Simulation summary

Formula	Space group	Functional	Shear modulus [GPa]	Young's modulus [GPa]	Poisson ratio	Density [g/cm³]	Hydrostatic bulk modulus [GPa]	Universal anisotropy index
CaNiP2O7	P21/c	r²SCAN+U	57.6	148	0.28	3.59	112	0.78
Y3Ga3AlGe2	P-62m	DFT-r2SCAN	23.2	63.3	0.36	5.89	76.2	1.9